We ran r2SCAN+rVV10//rev-vdW-DF2 on the reaction Al(CH3CH(CH2)CH3)(hfac)* → Al(hfac)* + CH3CH(CH2)CH3* on Al/Cu-terminated θ-CuAl2(101) (hfac: hexafluoroacetylacetonate) (remark: this method puts whole depositions too far uphill) and found that its reaction energy with each species adsorbed separately is 0.40 eV.